First-principles data

compound  symmetry  theory  result
monoclinic Sr₃In₂(PO₄)₄  P2₁/c, monoclinic  DFT-r2SCAN  elastic tensor component C46 0.0 GPa
tetragonal CaIrPtSi₂  I4̄m2, tetragonal  DFT-r2SCAN  elastic tensor component C11 253 GPa; elastic tensor component C12 104 GPa; elastic tensor component C13 99.7 GPa; elastic tensor component C33 234 GPa; elastic tensor component C44 89.7 GPa; elastic tensor component C66 115 GPa
monoclinic Ba₃Sn₂As₄  P2₁/c, monoclinic  r2SCAN+rVV10  elastic tensor component C44 34.9 GPa; elastic tensor component C55 33.1 GPa; elastic tensor component C66 24.6 GPa; elastic tensor component C15 -12.4 GPa; elastic tensor component C25 11.4 GPa; elastic tensor component C35 -1.2 GPa
C16H12NiO12  P-1  r2SCAN+rVV10  elastic tensor component C24 7.0 GPa; elastic tensor component C25 -3.7 GPa; elastic tensor component C26 8.2 GPa; elastic tensor component C34 0.9 GPa; elastic tensor component C35 -51.4 GPa; elastic tensor component C36 5.3 GPa